Simulation summary

formula, symmetry, system, theory, result
Y5S6, "C2/m, monoclinic", -, PET-OMat-S (machine-learned potential), lowest optical phonon at the zone centre (negative if imaginary) 110.2 cm⁻¹
Nb6V, "C2/m, monoclinic", -, PET-OMat-S (machine-learned potential), energy of formation 0.03 eV/atom
PbCd5S6, "P3m1, trigonal", -, HSE06, theoretical smallest direct gap 2.251 eV
Co2FeB2, "P4/mbm, tetragonal", in the unit cell of W2FeB2, PBEsol+DMFT, largest lasting moment of a d shell in the paramagnet 2.248 μB; largest instantaneous moment of a d shell 2.578 μB